Computed values

We ran r²SCAN+rVV10 with the gap of HSE06, with independent particles on CoSiSe (No. 14) and found that its extinction coefficient κ of the film at a wavelength of 365 nm is 2.27 and its refractive index n of the film at 365 nm is 4.45. When Sc4MgHfOs4 (P4/mmm) is calculated with r²SCAN, with independent particles, the extinction coefficient κ of the film at a wavelength of 365 nm is 2.66 and the refractive index n of the film at 365 nm is 3.20. We ran r²SCAN, with independent particles on ThCr2Si2-type BaRu2As2 (No. 139) and found that its extinction coefficient κ of the film at a wavelength of 365 nm is 1.61 and its refractive index n of the film at 365 nm is 2.12. We ran r²SCAN, with independent particles on TaW2GeSi5 (No. 107) and found that its extinction coefficient κ of the film at a wavelength of 365 nm is 2.50 and its refractive index n of the film at 365 nm is 4.05.